{"formula": "diffusion of the interstitial C along the coincidence interface of Al-terminated θ-CuAl2(001) with N-terminated WC-type TaN(0001)", "case": "matched at 3:15 surface cells, rotated by 15°, TaN strained by 0.1% and -3.7%", "xc": "GGA-PBEsol", "remark": "the same calculation in r2SCAN missed its lab check; an idealized interface; metastable, as the host can rebuild around the defect", "E_segr vs the same defect in bulk CuAl₂ (<0 = bound) [eV]": -0.52}
{"formula": "clean Mo(110) surface after addition of 4.8 H/nm²", "case": "recoil ejection of MoH from the surface, kick along the outward normal to the group MoH as a whole with ligands that it shared with its neighbours, which has 10 Mo-Mo, 1 Mo-H and 2 H-Mo bonds to the surface and whose Mo lies 1.10 Å below the highest atom, 0.84 nm² cell at 0 K", "xc": "r²SCAN", "mean Bader charge on the bonded H neighbors before the kick [e]": -0.43, "mean Bader charge on the bonded Mo neighbors before the kick [e]": 0.08}
{"formula": "amorphous In-Ga-Zn oxide (In:Ga:Zn = 3:2:1)", "case": "In atom (bonded to 6 O; 3.81 Å from the defect) at an O vacancy (charge +2; the missing O was bonded to 4 In; nearest metals In at 2.4 Å, In at 2.4 Å, In at 2.6 Å, In at 2.7 Å and Ga at 3.3 Å)", "xc": "r²SCAN", "remark": "not checked against measurements; a learned potential made the glass; includes a lasting rearrangement of the glass; without the cell's charged background, about 0.2 eV higher per unit of positive charge; with the core hole its sign may differ", "In 1s XPS binding energy shift (initial-state approximation) referenced to the mean of all In sites in the defect-free film [eV]": 0.35, "initial-state chemical shift of the In 1s XPS binding energy from the same atom's defect-free value [eV]": 0.04}
{"formula": "slab model of the antipolar orthorhombic Pbca ZrO₂ (001) surface (free-standing, 6 cation layers)", "case": "indexed on a 10.1 × 5.3 × 5.1 Å cell, bare, doped with 1 Sr for Zr and 1 O vacancy per 53 Å² cell, dopants in the outermost cation layer", "xc": "r²SCAN on r²SCAN+rVV10 geometries", "remark": "not checked against measurements", "dopant solution energy (rocksalt SrO consumed, monoclinic ZrO₂ formed) [eV per Sr]": -1.166, "dopant-induced shift in the vacuum-level step ΔE_vac (dopant side minus far side) [eV]": -0.60}
{"formula": "monoclinic ZrO₂", "sg": "P2₁/c", "case": "Mn at the Zr position, charge -1, spin 2, about C1 symmetry, nucleus: Mn with 6 O at 1.89 to 2.28 Å, part of the defect and with the most spin", "xc": "DD-PBE0 on HSE06 geometries", "spin-up minus spin-down electron count in the atom's Voronoi cell [electrons]": 3.824}
{"formula": "a-InZnO (In:Zn = 5:1)", "case": "In atom (neighbours O at 2.01, 2.04, 2.18, 2.28 and 2.31 Å; nearest metal Zn at 3.06 Å; 2.42 Å from the defect) at an O vacancy (charge +2; the missing O was bonded to 3 In and 1 Zn; nearest metals Zn at 2.1 Å, In at 2.4 Å, In at 2.5 Å, In at 2.6 Å and In at 3.1 Å)", "xc": "r²SCAN ΔSCF", "remark": "not checked against measurements; a learned potential made the glass; without the cell's charged background, about 0.2 eV higher per unit of positive charge", "In 3d binding energy relative to the average for indium in the defect-free film [eV]": 0.23}
{"formula": "In-Ga-Zn oxide (amorphous, 3:1:2 metal atomic ratio)", "case": "In atom (neighbours O at 2.14, 2.17, 2.18, 2.24 and 2.27 Å; H at 1.93 Å; nearest metal Zn at 3.19 Å; 1.93 Å from the defect) at an O vacancy with one H 2.2 Å away (charge 0; as H on metal; the missing O was bonded to 2 In and 1 Ga; the metals nearest to the vacant site are Ga at 1.7 Å, In at 2.0 Å, In at 2.4 Å, Ga at 3.4 Å and Zn at 3.5 Å)", "xc": "r²SCAN", "remark": "not checked against measurements; a learned potential made the glass; this method's Ga and In couplings were 30 to 70% too small in two measured radicals; the isotropic part lacks core polarization; this form is never the stable one in HSE06", "¹¹⁵In Fermi contact hyperfine coupling [MHz]": 242, "smallest-magnitude principal value of the ¹¹⁵In hyperfine tensor [MHz]": 225, "principal ¹¹⁵In hyperfine coupling constant of intermediate magnitude [MHz]": 227, "largest-magnitude principal value of the ¹¹⁵In hyperfine tensor [MHz]": 274}
{"formula": "cubic GaAs", "case": "B at the Ga position paired with a Ga antisite on the As site, charge +1, spin 1/2, about Cs symmetry, nucleus: As with 1 B at 2.14 Å and 3 Ga at 2.47 to 2.49 Å, 3.47 Å from the atom with the most spin, mean of 2 alike", "xc": "HSE", "remark": "probably depends on the cell's size; the isotropic part lacks core polarization; in a test radical the isotropic part was over 25% off the all-electron value", "⁷⁵As A-tensor principal value closest to zero [MHz]": 13.7, "⁷⁵As principal hyperfine coupling constant of intermediate magnitude [MHz]": 14.0, "arsenic-75 hyperfine tensor eigenvalue with the largest absolute value [MHz]": 26.2}
{"formula": "Ga_As near the Al₂O₃/cation-terminated In₀.₅Ga₀.₅As(001) interface", "case": "7.9 Å into the In0.5Ga0.5As from interface 2, the lower cation-terminated (001) face of In0.5Ga0.5As against Al2O3, at a site bonded to 2 Ga + 2 In", "xc": "HSE", "remark": "one site in one model", "net spin moment of the cell at charge +2 [μ_B]": 0.00, "closest-neighbor bond length of the Ga atom, to another Ga, charge state +2 [Å]": 2.432, "Q(Ga) from IAO analysis, charge state +2 [e]": 0.03}
{"formula": "Re_4 supported on β-Si₃N₄ (101̄0) with 4.5 NH₂ per nm² and 4.5 NH per nm²", "case": "unreacted with the surface", "xc": "r²SCAN+rVV10", "remark": "this method missed its lab check; may include a change of the surface itself; rests on an intact structure that is metastable against reacting with the surface", "relative energy of the upright or heaped isomer with respect to the flat-lying isomer [eV]": -0.68}
{"formula": "rhombohedral Bi₂Se₃", "case": "B at the Se position, on the 3a site with 6 Bi neighbours at a mean 3.07 Å, with the pure elements as reservoirs", "xc": "HSE", "remark": "not checked against measurements", "formation energy in the +3 charge state with the Fermi level at the valence band maximum [eV]": 1.48, "formation energy in the -3 charge state with the Fermi level at the valence band maximum [eV]": 6.33}
{"formula": "H out-diffusion at Al-terminated Al₃Ti(110)", "case": "1.4 H atoms/nm², from its most stable site 2.15 to 5 Å deep to that up to 2.15 Å deep", "xc": "RPBE on rescaled rev-vdW-DF2 geometries", "remark": "not checked against measurements", "overall activation energy (no ZPE) [eV]": 0.21}